DFT results

| formula | symmetry | system | functional | atomic volume [Å³/atom] |
|---|---|---|---|---|
| Cl6NbTi | Fm-3m, no. 225 | pressure: 4 GPa | LAK | 26.9 |